Calculated properties

formula, system, theory, remark, "core-level Si 2p binding energy (from the Fermi level, calibrated to one measured line) [eV]"
sandwich of non-crystalline SiO2 between TiN(001) slabs (oxygen content raised by 1.7 atoms per nm²), "Si atom (bonded to 2 O at 1.66 to 1.75 Å, 1 N at 1.90 Å and 1 Ti at 2.57 Å; 3.4 Å from the defect's centre; 2.0 Å into the amorphous SiO2 from the electrode's outer plane) at F on O's site (2.0 Å into the amorphous SiO2 from the electrode's outer plane) in a stack", r²SCAN ΔSCF, atoms' shifts narrowly missed their lab check; one small model of the interface; the oxide's binding energies are probably too high, 101.49
sandwich of non-crystalline SiO2 between TaN(001) slabs (oxygen content raised by 4.0 atoms per nm²), Si atom (bonded to 3 O at 1.65 to 1.70 Å and 1 Si at 2.41 Å; 1.2 Å from the defect's centre; 5.1 Å into the amorphous SiO2 from the electrode's outer plane) at an O vacancy (3.9 Å into the amorphous SiO2 from the electrode's outer plane) in a stack, LAK ΔSCF on r²SCAN geometries, atoms' shifts narrowly missed their lab check; one small model of the interface; the oxide's binding energies are probably too high, 102.59